At the GGA-PBEsol level, a rhombohedral CaCu₂Si(112̄0) slab (R3̄m) (film 4.1 angstroms in thickness) shows a DOS within ~0.2 eV of E_F of 0.361 states/eV per atom.